{"compound": "Ti2Co", "system": "(001)-oriented slab, about 10 Å thick ({100} on the underlying cubic axes)", "method": "HSE12s", "remark": "doubtful", "electron work function [eV]": 3.93}
{"compound": "tetragonal Cs2SnCl4Br2", "space_group": "I4/mmm, #139", "system": "oxygen-on-chlorine substitution (O(Cl)), 1 in 16", "method": "r²SCAN", "total spin moment m_s of the cell [Bohr magnetons]": 1, "largest local magnetic moment (spin contribution) [Bohr magnetons]": 0.775}